PET-OMat-S (machine-learned potential) predicts that InS4Sc8 (I4/m) has a min. optical phonon freq. at Γ (imag. as negative) of 20.21 cm⁻¹.

DFT (PBEsol) predicts that AuIrTi (C2/m) has a min. optical phonon freq. at Γ (imag. as negative) of 67.83 cm⁻¹.

PET-OMat-S (machine-learned potential) predicts that CrIr5 (Amm2) has a min. optical phonon freq. at Γ (imag. as negative) of 67.77 cm⁻¹.

MACE-MPA-0 (machine-learned potential) gives Co8Ir (I4/mmm) a min. optical phonon freq. at Γ (imag. as negative) of 121.2 cm⁻¹.